a Co2VTiSi2(1 0 0) slab (space group Pmn2_1, #31) (3.6 Å slab) was studied in DFT (LDA), where its electron work function equals 4.76 eV.
A neutral Bi-on-Cu antisite defect in BiSnCu2 (space group P-6m2, #187) (32-atom supercell) was studied in DFT-PBEsol, where its electronic density of states near the Fermi level (within about 0.4 eV) equals 0.344 states/eV per atom.
Within PBE+D4, a monoclinic NaOH(0 1 0) slab (space group P2_1/m, #11) (15.2 Å slab) is found to have a calculated bandgap of 2.46 eV.
Within HSE06@PBE, a Rb5H4Cl(0 0 1) slab (space group I4/mmm, #139) (9.3 Å slab) is found to have an ionization potential (IP) of 4.27 eV.